Simulation summary

IrNiCu4 (space group P4/mmm) by DFT-r2SCAN -> lattice parameter a 2.602 Å, c-axis lattice parameter 10.49 Å, mass per unit volume 11.81 g/cm³, avg. NN distance r_NN 2.503 Å, mean Ir–neighbor distance (12 nearest neighbors) 2.627 Å